At the DFT-LDA level, MoWTe4 (P-6m2) shows a cell volume per atom of 24.1 Å³ per atom.